At the hybrid DFT (HSE06) level, rhombohedral cesium gold antimonide CsAu₂Sb (R3̄m) shows a calculated min. direct gap of 2.11 eV. At the DFT (r2SCAN) level, EuZnAlO4 (R3m) (remark: the magnetic order is undecided) shows a magnetic moment per atom of 0.86 μB/atom. According to DFT (PBEsol), Al2ReO3(CN)3 (R3) has a mass density of 4.26 g cm⁻³ and a DOS(E_F) of 0.34 per eV per atom. According to DFT (r2SCAN), rhombohedral Ti₃Ni₂Be₇ intermetallic (R3̄m) has a mass density of 4.20 g cm⁻³, an atomisation energy per atom of 4.45 eV per atom and a DOS(E_F) of 0.55 per eV per atom. At the r²SCANh level, orthorhombic lutetium bismuth oxide LuBiO₃ (Cmc2₁) shows a ΔH_f of -2.47 eV per atom. According to DFT (r2SCAN), tetragonal Lu₂TlPb₂ intermetallic (I4/mmm) (non-spin-polarized) has a mass density of 11.63 g cm⁻³, an atomisation energy per atom of 3.50 eV per atom and a DOS(E_F) of 0.684 per eV per atom. According to PBE0, cubic sodium lithium aluminum fluoride Na₂LiAlF₆ (Fm3̄m) has a calculated min. direct gap of 9.80 eV, a mass density of 3.00 g cm⁻³ and a formation energy with respect to competing phases of 36 meV/atom. At the PET-OMATPES, in a cluster expansion on structures that the potential relaxed and DFT didn't level, Ba2FeSbO6 (P4/mmm) (pair: Fe Sb) shows an ordering energy from an MLIP-based cluster expansion of 12 meV/atom. According to DFT (r2SCAN), RbRaBr3 (Pnma) has a mass density of 4.56 g cm⁻³, a formation energy with respect to competing phases of 26 meV/atom and an atomisation energy per atom of 3.51 eV per atom. According to r²SCAN+U+rVV10, triclinic chromium titanium oxide CrTiO₃ (P1̄) has a calculated energy band gap of 0.91 eV. At the r²SCAN+rVV10 level, Bi2Te3 (C2/m) shows a ΔH_f of -0.20 eV per atom. When Bi2Te3 (R-3m) is measured, the formation enthalpy is -77.4 kJ/mol (298 K). At the DFT (r2SCAN) level, Fe2BO4 (Pnma) shows a mass density of 4.77 g cm⁻³, a formation energy with respect to competing phases of 23 meV/atom, an atomisation energy per atom of 5.76 eV per atom and a DOS(E_F) of 0.59 per eV per atom. According to r²SCAN+U+rVV10, monoclinic palladium titanium chloride PdTiCl₆ (C2) (non-spin-polarized) has a mean atomic volume of 24.1 Å³ per atom. According to a learned potential, on a structure that the potential relaxed and DFT didn't, triclinic MgH₁₀SO₈ (P1) has an equilibrium volume V_0 from ML force field relaxation only (no DFT relaxation) of 8.89 Å³ per atom, a ΔE_f with both energy and relaxation from an ML potential instead of DFT of -1.379 eV per atom and a ML-potential decomposition energy (negative if stable, structure relaxed by the potential and not by DFT) of 35 meV/atom. At the r²SCAN+rVV10 level, tetragonal TiSnO3 (P4mm) shows a calculated min. direct gap of 2.33 eV. At the DFT (r2SCAN) level, cubic barium magnesium silicide BaMgSi (P2₁3) shows a magnetic moment per atom of 0.00 μB/atom. At the hybrid DFT (HSE06) level, tetragonal AlLiSiO₄ (I4̄) shows a calculated energy band gap of 7.09 eV. At the DFT (r2SCAN) level, UWB4 (Cmmm) shows a mean atomic volume of 10.6 Å³ per atom. At the DFT (r2SCAN) level, cubic GdPd₄Ag intermetallic (F4̄3m) shows a mean atomic volume of 17.6 Å³ per atom. According to DFT (r2SCAN), rhombohedral Mn₂CoGa intermetallic (R3̄m) has a mean atomic volume of 12.8 Å³ per atom. At the DFT (r2SCAN) level, orthorhombic barium thorium oxide BaThO₃ (Pnma) shows a mass density of 7.58 g cm⁻³, a formation energy with respect to competing phases of 10 meV/atom and an atomisation energy per atom of 6.93 eV per atom. Measurements on BaThO3 (phase not stated) find a density of 7.66 g/cm³. According to r²SCAN+U, cubic potassium iron fluoride K₃FeF₆ (Fm3̄m) has a mass density of 2.81 g cm⁻³ and a formation energy with respect to competing phases of 34 meV/atom. At the r²SCAN+D4 level, orthorhombic NO₃Br (P2₁2₁2₁) shows a ΔH_f of -0.10 eV per atom. According to r²SCAN+rVV10, monoclinic ZnNaB₂O₄F (P2₁) has a magnetic moment per atom of 0.00 μB/atom. At the DFT (PBE) level, cubic calcium manganese palladium oxide CaMn₄Pd₃O₁₂ (Im3̄) shows a mass density of 6.39 g cm⁻³, a formation energy with respect to competing phases of 100 meV/atom and an atomisation energy per atom of 4.69 eV per atom. At the hybrid DFT (HSE06) level, hexagonal sodium copper selenide NaCuSe (P6₃/mmc) shows a magnetic moment per atom of 0.00 μB/atom. At the DFT (r2SCAN) level, hexagonal gadolinium platinum silicide GdPt₆Si₃ (P6₃/m) shows a ΔH_f of -0.90 eV per atom. According to DFT (r2SCAN), hexagonal CrBe₂ intermetallic (P6₃/mmc) has a shear modulus of elasticity of 168 GPa and a modulus of elasticity of 346 GPa. According to r²SCAN+U, orthorhombic lithium nickel iron oxide Li₄Ni₃Fe₄O₁₁ (Imm2) has a ΔH_f of -1.69 eV per atom. According to DFT (r2SCAN), tetragonal calcium zinc fluoride CaZn₂F₆ (P4₂/mnm) has a ΔH_f of -3.10 eV per atom. At the DFT (r2SCAN) level, Ag2CdO2 (P41212) shows a ΔH_f of -0.57 eV per atom. At the DFT (PBE) level, Ba2ScPaO6 (Fm-3m) shows a ΔH_f of -3.35 eV per atom.